First-principles data

Calculations on an In atom (bonded to 6 O at 2.10 to 2.29 Å) in a-InGaO (In:Ga = 2:1) (defect-free quenched configuration #8) with HSE06 on r2SCAN geometries (remark: such values missed their lab check, which had only other elements; a learned potential made the glass) yield a C_Q(¹¹⁵In) of 176 MHz.